PBEsol predicts that a (11-20) slab of C2 Mo1 Sc1 (thickness ≈ 8 Å, indices referred to the ordered cell) has a work function of 3.7 eV.
r²SCAN gives the (110) face of Al1 Au4 Y5 [P4/mmm, #123] (film thickness 5.0 Å) a work function of 3.4 eV.
HSE06 predicts that the (100) surface of Sr2SnSb2 [P4/mbm] (4.1 Å film) has a work function of 3.9 eV.
r2SCAN+rVV10 predicts that the (11-20) face of B4 Fe1 Ta1 [P6/mmm, #191] (film thickness 6.2 Å) (remark: doubtful: the cells may be in different spin or electronic states, so their differences needn't come from the stated change) has a work function of 4.9 eV.
HSE06 predicts that the (110) face of Ag4 Sc1 [I4/m, #87] (film thickness 9.2 Å) has a work function of 4.1 eV.
r2SCAN+SOC predicts that the (010) surface of Ta3V2Mo3 [Immm] (4.5 Å film) has a work function of 4.6 eV.
HSE06 gives the (110) surface of Nb5WMn4 [P4/mmm] (6.5 Å film) a work function of 4.5 eV.
r²SCAN gives the (100) face of Au1 Cu8 [I4/mmm, #139] (film thickness 11.6 Å) a work function of 4.3 eV.
HSE06 predicts that the (110) face of C1 Ga1 Ti3 [C2/m, #12] (film thickness 8.9 Å) has a work function of 2.9 eV.
GAM predicts that a (110) slab of Al1 Co2 Si1 (ca. 8 Å thick, in the ordered crystal's own setting, outermost Al sites occupied by Zn) (remark: doubtful) has a work function of 4.6 eV.
PBEsol gives the (10-10) face of Rh3 Ta1 [P6_3/mmc, #194] (film thickness 9.5 Å) a work function of 4.5 eV.
r2SCAN+SOC predicts that the (10-10) face of Cu4 Hf3 Si2 [P-62m, #189] (film thickness 16.2 Å) has a work function of 3.5 eV.
r²SCAN predicts that the (100) face of La1 Mg1 Sn1 [P4/nmm, #129] (film thickness 9.2 Å) has a work function of 3.4 eV.
PBEsol predicts that the (110) face of Co2 Ga1 Nb2 Sb1 [I-42d, #122] (film thickness 6.1 Å) has a work function of 4.2 eV.
r²SCAN predicts that the (001) face of Ir1 Ni2 [I4/mmm, #139] (film thickness 15.4 Å) has a work function of 4.8 eV.
PBEsol gives the (010) face of Fe1 S1 Se1 [P2_1/c, #14] (film thickness 8.3 Å) a work function of 5.0 eV.